First-principles data

crystal  system  method  remark  result
H at a subsurface interstitial site of Ru(0001)  1.7 H/nm², most stable site at a depth of 2.15–4.3 Å  rev-vdW-DF2  -  frozen-host frequency of the lowest-lying of the three vibrational modes of the hydrogen atom 870 1/cm; wavenumber ν̃ of the second highest of three localised hydrogen vibrations in a static lattice 965 1/cm; H vib. freq. (fixed host, max. of 3 modes) 972 1/cm
interstitial H in the subsurface of Si-terminated NiSi₂(111)  5 H adatoms per cell (9.8 nm⁻²), the most weakly bound one moved to its preferred subsurface site no deeper than 2.58 Å while the rest remain adsorbed  rev-vdW-DF2  -  frozen-host frequency of the lowest-lying of the three vibrational modes of the hydrogen atom 512 1/cm; wavenumber ν̃ of the second highest of three localised hydrogen vibrations in a static lattice 886 1/cm; H vib. freq. (fixed host, max. of 3 modes) 1196 1/cm
hydrogen interstitial in the subsurface region of C54-TiSi₂(111) (Si-terminated)  axes a < b < c, 1.5 H atoms/nm², most stable site 2.15 to 4.3 Å deep  rev-vdW-DF2  the clean surface is partly reconstructed  frozen-host frequency of the lowest-lying of the three vibrational modes of the hydrogen atom 750 1/cm; wavenumber ν̃ of the second highest of three localised hydrogen vibrations in a static lattice 943 1/cm; H vib. freq. (fixed host, max. of 3 modes) 1367 1/cm
transition state for H diffusion into Ir(100)  hydrogen coverage 1.7 nm⁻², connecting the most favorable sites on the surface and at most 2.15 Å beneath it  rev-vdW-DF2  the real surface reconstructs, unlike this one  lower of the two H vibrational frequencies perpendicular to the path (host atoms fixed) 1251 1/cm; H local vibrational mode (LVM) frequency, higher of two normal to the migration path, host frozen 1706 1/cm